First-principles data

- protolysis reaction AlF₃(g) + (CH₃)₂NNH₂(g) → Al(CH₃N(CH₃)NH)F₂(g) + HF(g): ωB97X-D3(BJ) r(Al–N) for the bond formed in the first product 1.79 Å, Mayer bond index for the Al-N bond formed in the first product 1.48, q$_{Hirshfeld}$(Al) in product 1 0.63 e, H-F distance (new bond, second product) 0.93 Å, Mayer's bond order for the new hydrogen-fluorine bond in the second-listed product 0.97
- gas-phase dissociation Al(nBu)Cl2 → Al(nBu)Cl + Cl: r2SCAN-D4//ωB97X-D3(BJ) (remark: not checked against measurements) dissociation energy at 0 K 5.04 eV
- the Σ17 (530)[001] symmetric tilt grain boundary in fcc Rh: LAK + Landauer transport (remark: the same calculation in r2SCAN missed its lab check) area-normalized resistance 0.341 fΩ m², 1 − T̄ (T̄ = mean electron transmission probability) 44.7 %, Landauer–Büttiker conductance per unit area 1.311 ×10¹⁵ S/m²
- single H2O inserted into amorphous In-Ga-Zn oxide (3:2:1 cation ratio) as an intact molecule or an OH pair, at a site beside a void where it rests at charge 0 as two hydroxyls, with O bonded to In at 2.11 Å, In at 2.14 Å, and O bonded to Zn at 1.99 Å, In at 2.06 Å, Fermi level at the conduction band minimum, against water vapour: DD-PBE0 (remark: a learned potential made the glass; not checked against measurements, and a related check on crystals missed; without dispersion; one site in one model) E$_{form}$, charge state 0 -0.92 eV